## ZnEt2 adsorbed on α-cristobalite SiO2(101) with 2.4 OSiMe3 and 2.4 OH per nm², coverage 0.61 per nm², intact
rev-vdW-DF2//r2SCAN+rVV10 results
remark: not checked against measurements; distant slab atoms move, so it may depend on the cell's size; one of several forms of this termination
E_ads (negative for stable adsorption): -0.70 eV

## monolayer puckered SnSe (free-standing) containing In_Sn
r2SCAN+rVV10 results
thermodynamically stable charge state with the Fermi level at mid-gap: -1 e

## In-Ga-O in the amorphous phase (In:Ga at. ratio 1:5), O atom (neighbours Ga at 1.86 Å (which has 3 O), Ga at 1.86 Å (4 O), Ga at 2.18 Å (4 O); 2.16 Å from the defect) at an O vacancy (charge +1; the missing O was bonded to 3 Ga; nearest metals Ga at 1.2 Å, Ga at 1.8 Å, Ga at 3.3 Å, Ga at 3.6 Å and Ga at 3.6 Å)
LAK on r2SCAN geometries results
remark: not checked against measurements; a learned potential made the glass; this form is never the stable one in HSE06
A_iso(¹⁷O): -223 MHz
oxygen-17 principal hyperfine parameter A of smallest magnitude: -207 MHz
principal value of A(¹⁷O) with the second-largest magnitude: -207 MHz
principal ¹⁷O hyperfine coupling constant of largest magnitude: -255 MHz

## InGaZnO4 in the amorphous phase, O atom (neighbours Ga at 1.87 Å (which has 4 O), In at 2.16 Å (5 O), Zn at 2.26 Å (5 O), In at 2.34 Å (5 O); 2.39 Å from the defect) at an O vacancy (charge +2; the missing O was bonded to 3 In and 1 Zn; nearest metals Zn at 1.7 Å, In at 2.2 Å, In at 2.3 Å, Ga at 3.1 Å and Ga at 3.3 Å)
LAK on r2SCAN geometries results
remark: such values missed their lab check; a learned potential made the glass; includes a lasting rearrangement of the glass
C_Q (e²qQ/h) of ¹⁷O: -3.12 MHz
EFG asymmetry parameter η: 0.36

## first transition state in the aqueous oxidation of the Ge-Ge bond of GeH2(OH)-GeH3 (a cluster model of germanium) by peracetic acid, 3 further explicit waters, etchant at 1 mol/L, multistep oxidation; at this point: Ge-O forms and 4 H transfers
B3LYP-D4/C-PCM results
Ge–Ge distance to the leaving group: 2.444 Å
unsigned wavenumber of the imaginary mode: 417 cm-1
internuclear distance of the nascent Ge–O bond: 2.262 Å
∠(incoming group···central atom–leaving group): 88 degrees

## the product complex of the gas-phase abstraction RhCl3 + H → RhCl2 + HCl, doublet
ωB97X-D3(BJ) results
total Hirshfeld charge of the reactant 1 fragment: -0.13 e
net unpaired spin population on the atoms from the first reactant: 1.00

## MgO in #225, Be_Mg defect, neutral, Be relaxed off the site, 1e20 defects/cm³
HSE06 (partly with r2SCAN force constants) + T-matrix and Boltzmann transport results
remark: the same calculation in r2SCAN missed its lab check
LTC at 300 K with a 20 nm boundary MFP: 16.9 W/(m K)
LTC at 300 K with a 100 nm boundary MFP: 26.3 W/(m K)
LTC at 300 K with a 1000 nm boundary MFP: 35.7 W/(m K)

## isolated Fe⁰–Hg⁰ atom pair, lowest electronic state found, relative to the separate atoms
scalar-relativistic r2SCAN results
remark: not checked against measurements
interatomic potential at 1.4 Å: 32.84 eV
interatomic potential at 1.5 Å: 21.79 eV
interatomic potential at 1.6 Å: 14.23 eV
interatomic potential at 1.8 Å: 5.755 eV
interatomic potential at 2 Å: 2.030 eV
interatomic potential at 2.2 Å: 0.484 eV